Simulation summary

According to SCAN, MoO10VW2 [Cm] (remark: doubtful: it includes the strain energy of another functional's geometry) has a mixing energy relative to MoWO5 and VWO5 in the Amm2 structure of -27.25 meV per atom.